{"formula": "SrGaS3", "sg": "C2", "xc": "r²SCAN", "total magnetic moment per atom [μB per atom]": 0.00}
{"formula": "orthorhombic O5PtScTm", "sg": "Pbam, orthorhombic", "xc": "r²SCAN", "volumetric mass density [g/cc]": 8.82, "ΔE vs. competing phases [meV per atom]": 101}
{"formula": "orthorhombic CrGaNiO4", "sg": "Imma, orthorhombic", "xc": "r2SCAN+U", "heat of formation [eV atom⁻¹]": -2.02}
{"formula": "rhombohedral Pb4Po3Sr12Te13", "sg": "R3m, rhombohedral", "xc": "r2SCAN+rVV10", "total magnetic moment per atom [μB per atom]": 0.00}
{"formula": "orthorhombic Co2NiSi3V3", "sg": "Amm2, orthorhombic", "xc": "r²SCAN", "bulk modulus K [GPa]": 192}
{"formula": "cubic Mn3N4W", "sg": "P-43m, cubic", "xc": "r²SCAN", "mean atomic volume [Å^3/atom]": 12.4}
{"formula": "tetragonal CuGa2Si2", "sg": "P-4m2, tetragonal", "xc": "r²SCAN", "heat of formation [eV atom⁻¹]": 0.15}
{"formula": "rhombohedral Al3InO6", "sg": "R-3, rhombohedral", "xc": "r²SCAN", "volumetric mass density [g/cc]": 5.10, "ΔE vs. competing phases [meV per atom]": 64, "cohesive energy of the solid [eV atom⁻¹]": 5.90}
{"formula": "LiCaSb", "sg": "Pnma", "xc": "r2SCAN+rVV10", "modulus of elasticity in shear [GPa]": 31, "E [GPa]": 74}
{"formula": "monoclinic Fe2K2O9PV", "sg": "C2/m, monoclinic", "xc": "r2SCAN+U", "maximum local moment m_max [μ_B]": 3.95, "volume magnetization μ0M [T]": 0.00, "magnetic energy difference ΔE = E_other − EFM (lowest-energy other order) [meV per magnetic atom]": -27.2}
{"formula": "RaMn2N2", "sg": "Pnma", "xc": "r²SCAN", "bulk modulus K [GPa]": 67}
{"formula": "orthorhombic AlGaInMnO6", "sg": "Pna21, orthorhombic", "xc": "r²SCAN", "modulus of elasticity in shear [GPa]": 67, "E [GPa]": 178}
{"formula": "monoclinic MoO5V2", "sg": "P21/c, monoclinic", "xc": "r2SCAN+U", "remark": "the magnetic order is undecided", "total magnetic moment per atom [μB per atom]": 0.75}
{"formula": "monoclinic Bi3Cu12Pd2", "sg": "C2, monoclinic", "case": "treated as non-magnetic", "xc": "r2SCAN+rVV10", "volumetric mass density [g/cc]": 10.11, "cohesive energy of the solid [eV atom⁻¹]": 3.87, "DOS(EF) [per eV per atom]": 0.347}
{"formula": "cubic Mn3N4Re", "sg": "P-43m, cubic", "xc": "r²SCAN", "modulus of elasticity in shear [GPa]": 43, "E [GPa]": 117}
{"formula": "trigonal GePdSn", "sg": "P3m1, trigonal", "xc": "r²SCAN", "volumetric mass density [g/cc]": 7.74, "ΔE vs. competing phases [meV per atom]": 73, "cohesive energy of the solid [eV atom⁻¹]": 4.01, "DOS(EF) [per eV per atom]": 0.33}
{"formula": "orthorhombic CrSSe3TiZn", "sg": "Pmm2, orthorhombic", "xc": "r2SCAN+rVV10", "maximum local moment m_max [μ_B]": 2.89, "volume magnetization μ0M [T]": 0.00, "magnetic energy difference ΔE = E_other − EFM (lowest-energy other order) [meV per magnetic atom]": -1}
{"formula": "rhombohedral FeRu", "sg": "R-3m, rhombohedral", "xc": "r²SCAN", "bulk modulus K [GPa]": 226}
{"formula": "rhombohedral Ag2AlIO6", "sg": "R3, rhombohedral", "xc": "r2SCAN+rVV10", "modulus of elasticity in shear [GPa]": 21, "E [GPa]": 60}
{"formula": "triclinic F8RuZr", "sg": "P-1, triclinic", "case": "treated as non-magnetic", "xc": "r2SCAN+rVV10", "mean atomic volume [Å^3/atom]": 13.1}
{"formula": "orthorhombic CsF5Ti", "sg": "Pnma, orthorhombic", "xc": "G0W0@r2SCAN, before the exciton", "calculated Eg (G0W0, no excitonic correction) [eV]": 8.75}
{"formula": "trigonal MoO2Sc", "sg": "P-3, trigonal", "xc": "r²SCAN", "total magnetic moment per atom [μB per atom]": 0.00}
{"formula": "rhombohedral Co6Hf2SiW4", "sg": "R-3m, rhombohedral", "xc": "r²SCAN", "modulus of elasticity in shear [GPa]": 148, "E [GPa]": 373}
{"formula": "orthorhombic AgAsInO5", "sg": "Pnma, orthorhombic", "case": "treated as non-magnetic", "xc": "r2SCAN+rVV10", "heat of formation [eV atom⁻¹]": -1.23}
{"formula": "triclinic Al2MoSe4", "sg": "P-1, triclinic", "xc": "r2SCAN+rVV10", "heat of formation [eV atom⁻¹]": -0.82}
{"formula": "orthorhombic CrO4Os", "sg": "Pnc2, orthorhombic", "xc": "r²SCAN", "heat of formation [eV atom⁻¹]": -1.66}
{"formula": "MoFe3Al6Si2", "sg": "C222", "xc": "r²SCAN", "volumetric mass density [g/cc]": 5.12, "ΔE vs. competing phases [meV per atom]": 60, "cohesive energy of the solid [eV atom⁻¹]": 4.46}
{"formula": "Li7SbSe2", "sg": "I4/mmm", "xc": "r²SCAN", "total magnetic moment per atom [μB per atom]": 0.00}
{"formula": "triclinic Mn8Si", "sg": "P1, triclinic", "xc": "r²SCAN", "mean atomic volume [Å^3/atom]": 13.5}
{"formula": "orthorhombic calcium metastannate", "case": "(001) surface", "xc": "r²SCAN", "specific surface energy [J/m²]": 1.44}
{"formula": "monoclinic F11LiMn2Rb3Sc", "sg": "C2/m, monoclinic", "xc": "r2SCAN+U", "modulus of elasticity in shear [GPa]": 24, "E [GPa]": 62}
{"formula": "monoclinic CaLaO7W2", "sg": "C2/c, monoclinic", "xc": "r2SCAN+U", "volumetric mass density [g/cc]": 7.58, "ΔE vs. competing phases [meV per atom]": 57}